Computed values

According to r²SCAN+rVV10, Cs3Sc2ThTe6 (cesium scandium thorium telluride) (C2/m) has a DOS(E_F) of 0.47 per eV per atom.